DFT results

Ce-doped cubic SrTiO3 (Pm-3m) with 6.25% of the Ti sites substituted (1.0×10²¹ cm⁻³), neutral dopants in a periodic supercell, undoped r2SCAN lattice parameters, without SOC by HSE06 on r²SCAN geometries (remark: not checked against measurements; forms that distort the whole host were lower) => mean energy of the Ce f level in the conduction band (above the valence band edge) 5.09 eV, bottom of the Ce f level in the conduction band (above the valence band edge) 4.58 eV, top of the Ce f level in the conduction band (above the valence band edge) 5.71 eV, filling of the Ce f level in the conduction band 0.0 %, share on Ce of the Ce f level in the conduction band 67 %
In-Ga-O in the amorphous phase (In:Ga at. ratio 1:1), O atom (bonded to 3 In; 2.64 Å from the defect) at an O vacancy holding one H (charge -1; as H on metal; the missing O was bonded to 4 In; nearest metals In at 2.0 Å, In at 2.1 Å, In at 2.3 Å, In at 2.4 Å and In at 3.8 Å) by HSE06 on r²SCAN geometries (remark: such values missed their lab check; a learned potential made the glass; it may ionize in a larger cell; metals trap two of the electrons, and in HSE06 such forms are almost never as stable as charge +1) => ¹⁷O NMR quadrupolar coupling parameter C_Q 3.23 MHz
the aqueous cleavage of the Si-O bond of Si(OSiH3)F2-OSiH3 (a cluster model of SiO2) by water, 2 further explicit waters, in pure water, associative path by ωB97M-V/C-PCM//B3LYP-D4 (remark: this method missed its lab check; in ωB97M-V/SMD it lies below a neighboring minimum, so is no barrier from that side) => Gibbs free energy of TS3 (H transfer) relative to the separated reactants at 25 °C 50.6 kJ/mol, ΔG‡ of TS4 (Si–O bond scission) measured from the separated reactants at 25 °C 46.1 kJ/mol
amorphous La2Si2O7 network, reaction Si-O + H2S → Si-SH + H-O of one molecule with one Si-O bond, one 1.66 Å bond taken as typical, in a 118° Si–O–Si linkage with 4 O on the attacked Si and 2 Si on the leaving-group O, once the product has formed by r²SCAN+rVV10 (remark: a learned potential made the glass; other bonds change too) => net charge on the attacked Si by Bader partitioning 3.09 e, Bader charge of the leaving oxygen -1.47 e, AIM charge on the sulfur atom from the reactant molecule -0.67 e, atoms-in-molecules (AIM) net charge of the transferred hydrogen 0.62 e
reaction Ti(CH3)Cl3* → TiCl3* + CH3* on Al-terminated γ-TiAl(110) precovered with 17.5 Al per nm², slab cell with a surface area of 1.37 nm² by harmonic transition-state theory on RPBE//rev-vdW-DF2 (remark: the path may rise further; only an estimate, as no saddle converged; may be too fast, as any rise to the separated fragments isn't counted; the reactant is unbound in this method, so this means little) => log₁₀ of the forward rate constant kf (s⁻¹) at 200 °C 10.8, log₁₀ of the forward rate constant kf (s⁻¹) at 300 °C 11.1, log₁₀ of the forward rate constant kf (s⁻¹) at 400 °C 11.3
periodic bulk crystal of Ga2O3 in C2/m, etch reaction 1/2 Ga2O3(s) + 3 HCl(g) + THF(g) → GaCl3(THF)(g) + 1.5 H2O(g) by rev-vdW-DF2//r²SCAN+rVV10 (remark: only r2SCAN+rVV10 has a lab check's verdict) => ΔE_overall per atom removed -1.29 eV
zinc-blende GaAs in F-43m, W on Ga's site, charge 0, spin 1/2, about D2d symmetry, nucleus: As with 4 Ga at 2.45 to 2.46 Å, 4.71 Å from the atom with the most spin, mean of 8 alike by PBEsol on HSE06 geometries (remark: the ground state is unsure) => eQV_zz/h at the ⁷⁵As nucleus -2.99 MHz, atomic spin population (Voronoi partitioning) 0.004 electrons
amorphous CaMgSi2O6 network, one H2O molecule, at one cell's bottleneck, in a ring of 3 Mg, 2 Si and 5 O atoms, centred 1.52 Å from the nearest atom of the undisturbed glass, closest contact H to O 1.54 Å by r²SCAN+rVV10 (remark: a learned potential made the glass; bonds of the glass change; for the intact gas, which may also react with the glass; one of the path's saddles is unconfirmed, so the barrier may be too low; a lower path may be missing) => jump distance 3.9 Å, largest net host-atom displacement for the hop across the barrier 0.7 Å, diffusion barrier of that individual hop from its less stable site, with coarser settings 0.53 eV, single-hop migration barrier from the deeper site (coarser settings) 0.98 eV
Ni60Al15C25 with an amorphous structure, liquid-quenched, initial magnetic moments all aligned by r²SCAN on PBEsol geometries (remark: some light atoms bonded to each other; this functional tends to overestimate metals' moments; a learned potential made the glass) => g(EF) 0.40 states/(eV atom)
ScAl in Pm-3m, Bi on Al's site by RPBE on r²SCAN geometries (remark: not checked against measurements) => dissolution energy of Bi with elemental bulk Bi and Al as reference states 1.09 eV
bixbyite In2O3 in Ia-3, #206, fluorine–magnesium complex (F_{i}–Mg_{In}), charge -1, spin 1/2, on the In site with 6 O at a mean 2.18 Å, about C1 symmetry, nucleus: In with 6 O at 2.15 to 2.28 Å and 1 F at 2.16 Å, 2.18 Å from the atom with the most spin by DD-PBE0 on HSE06 geometries (remark: a lower, rearranged state exists; the isotropic part lacks core polarization) => isotropic part of the ¹¹⁵In hyperfine interaction -79.3 MHz, axial hyperfine parameter b for indium-115 (with A∥ = a + 2b) -1.63 MHz
chlorine-terminated silicon (111) surface (one Cl per topmost atom) after replacing 0.9 chlorine atoms per square nanometer with fluorine, recoil ejection of SiF from the surface, COM kick to SiF along the outward normal, E_recoil = 7.732 eV, 3 Si-Si bonds to slab, group's Si at depth 2.07 Å from topmost atom, A_cell = 1.15 nm², T = 0 K, one run by r²SCAN molecular dynamics => backward pull on the SiF unit 9.38 fs into the trajectory 3.34 eV/Å, backward pull on the SiF unit 19.89 fs into the trajectory 4.55 eV/Å, backward pull on the SiF unit 33.26 fs into the trajectory 2.84 eV/Å, backward pull on the SiF unit 49.62 fs into the trajectory 0.68 eV/Å, backward pull on the SiF unit 67.88 fs into the trajectory 0.77 eV/Å, backward pull on the SiF unit 90.71 fs into the trajectory 0.58 eV/Å
Zn-site-doped ZnSe (F-43m) with 3.4×10²⁰ Ga atoms per cm³ (1.56% of that sublattice), neutral dopants in a periodic supercell, undoped r2SCAN lattice parameters, without SOC by r2SCAN (remark: not checked against measurements) => penetration of the Fermi level into the conduction band of the impurity-free host with as many electrons in a uniform positive background 0.878 eV
HfO2 in Pca2_1, #29, yttrium–silicon complex (Y_{Hf}–Si_{Hf}), charge 0, spin 1/2, about C1 symmetry, nucleus: O with 3 Hf at 2.08 to 2.22 Å and 1 O at 2.19 Å, 2.19 Å from the atom with the most spin by HSE06 (remark: a lower, rearranged state exists; the electron may be partly the host's own) => isotropic ¹⁷O HFCC -65.8 MHz, ¹⁷O anisotropic HFCC A_aniso (A∥ = A_iso + 2A_aniso) -57.2 MHz, eQV_zz/h at the ¹⁷O nucleus -4.24 MHz, quadrupole asymmetry parameter 0.15, atomic spin population (Voronoi partitioning) 0.345 electrons, Ns↑ − Ns↓ in the atom's PAW sphere 0.010 electrons
Ir self-diffusion along the coincidence interface of Ir(111) with Ta-terminated WC-type TaN(0001), commensurate 16:13 interface supercell, rotated 13.9°, TaN strained 2.7%/2.7% by r2SCAN (remark: this method missed its lab check; an idealized interface) => Em of the Ir vacancy along [-101] 1.88 eV, Em of the Ir vacancy along [1-21] 1.88 eV, Em(Ir_i) along [-101], self-interstitial 2.54 eV, Em(Ir_i) along [1-21], self-interstitial 2.54 eV
ZnS in P6_3mc, #186, WZ, [0001] tension, other σij = 0 by r2SCAN (remark: not checked against measurements) => engineering strain at the peak of the tensile stress–strain curve 13.3 %
cubic Sc2O3 in Ia-3, He migration by the interstitial mechanism, path: the lowest for long-range travel, charge 0 by PBEsol (remark: not checked against measurements) => diffusion energy barrier 1.05 eV, migration volume ΔVm = ∂Em/∂P 2.2 Å3, minimum ∂Em/∂ε_biax over orientations, (001) plane, tensile strain positive -45 meV/%, strain derivative of the migration barrier for biaxial strain in the (001) plane (tensile positive), maximum over orientations 5 meV/%, minimum strain derivative of the migration barrier over orientations, uniaxial stress along [110] (tensile strain positive) -42 meV/%, (∂Em/∂ε)_max over orientations, uniaxial stress along [110], tension positive 11 meV/%
InGaZnO4:B (R3m) at a doping concentration of 7.7×10²⁰ cm⁻³ (6.25% of Zn replaced), gallium and zinc occupying different crystal layers, neutral dopant superlattice, r2SCAN cell parameters of the undoped host, site symmetry m (Cs), SOC excluded by LAK on r²SCAN geometries (remark: the same calculation in HSE06 missed its lab check; another form is close in energy, and other methods may prefer it) => optical effective mass for E ∥ c (pure host, rigid bands, equal electron count) 0.400 m₀, m_opt,⊥c (undoped host, RBA, matched electron concentration) 0.391 m₀
amorphous In-Ga oxide (In:Ga = 1:2), O atom (bonded to 3 Ga; 2.37 Å from the defect) at an O vacancy holding one H (charge -1; as H on metal; the missing O was bonded to 1 In and 3 Ga; nearest metals Ga at 1.4 Å, Ga at 2.0 Å, Ga at 2.3 Å, In at 3.1 Å and Ga at 3.3 Å) by r2SCAN (remark: such values missed their lab check; a learned potential made the glass; metals trap two of the electrons, and in HSE06 such forms are almost never as stable as charge +1) => ¹⁷O NMR quadrupolar coupling parameter C_Q 5.43 MHz, η (EFG) 0.19
MoSi2 in I4/mmm, #139, (001) cleavage through a layer of substitutional Cr on Mo sites, C11b structure, 2.44 Cr per nm² or 1 per 4 primitive cells of the plane, charge-neutral cell, cleaved between atomic planes 1.33 Å apart, Si-terminated on both sides by r2SCAN => unrelaxed separation energy at an opening displacement of 0.25 Å 0.396 J/m2, unrelaxed separation energy at an opening displacement of 0.45 Å 1.022 J/m2, unrelaxed separation energy at an opening displacement of 0.58 Å 1.472 J/m2, unrelaxed separation energy at an opening displacement of 0.65 Å 1.715 J/m2, unrelaxed separation energy at an opening displacement of 0.9 Å 2.545 J/m2, unrelaxed separation energy at an opening displacement of 1.4 Å 3.811 J/m2
amorphous In-Zn oxide (In:Zn = 2:1), O atom (bonded to 4 In; 3.16 Å from the defect) at an O vacancy holding two H (charge 0; as two H on metals; the missing O was bonded to 4 In; nearest metals In at 1.9 Å, In at 2.1 Å, In at 2.4 Å, In at 2.6 Å and In at 3.4 Å) by LAK on r²SCAN geometries (remark: such values missed their lab check; a learned potential made the glass) => ¹⁷O NMR quadrupolar coupling parameter C_Q 1.34 MHz
the gas-phase protolysis Pt(MeCp)(CH3)3 + CH3C(O)OH → Pt(CH3C(O)O)(CH3)3 + MeCpH, MeCpH: 1-methylcyclopentadiene by r²SCAN-D4//ωB97X-D3(BJ) (remark: the same calculation in ωB97M-V missed its lab check on activation energies; the saddle lies below the separated products; part of the path wasn't followed, so the barrier may be higher) => enthalpy barrier at 298 K with respect to the free reactants on the singlet potential energy surface 34.1 kJ/mol
reaction Ru(EtCp)(dmpd)* → Ru(CH3C(CH2)CHC(CH2)CH2)(EtCp)* + H* on Ru(10-15) precovered with 5.9 CO per nm², 1.69 nm² cell, dmpd: 2,4-dimethylpentadienyl by RPBE//rev-vdW-DF2 (remark: any barrier to entering the layer is left out) => TS energy vs. gas-phase reactant 0.96 eV
interstitial H near the amorphous SiO2/β-Ga2O3(-201) interface, 5.2 Å into the β-Ga2O3 from interface 1, bonded to 1 O at charge +1, bonded to 1 Ga at charge -1 by HSE06 (remark: one site in one model; the H stays a proton, with its electrons on the stack's own atoms; this method missed its lab check) => a_iso (69Ga, atom with the most spin, q = 0) 2383.2 MHz